{"compound": "(0001)-oriented α-Al2O3 with a hydroxylated surface, 15.3 bridge-bonded OH per nm²", "system": "reaction O-AlMeCl* + O3 → O-AlCl(CH2-OOOH)* (oxidant's insertion; following O-H* + AlMe2Cl → O-AlMeCl* + CH4; the grafted Al is bonded to one O and two OH of the surface), 1.37 nm² cell", "method": "r2SCAN+rVV10", "net Bader charge of the reacting C atom at the saddle point [e]": -0.69, "net Bader charge of the reacting H atom at the saddle point [e]": 0.42}